{"compound": "an SnS-type monolayer of SnSe", "system": "at -4% biaxial strain, uniform polarization reversal at fixed lattice", "method": "r2SCAN meta-GGA", "remark": "not checked against measurements", "E_barrier (polarization switching) [meV per 4-atom cell]": 49.20}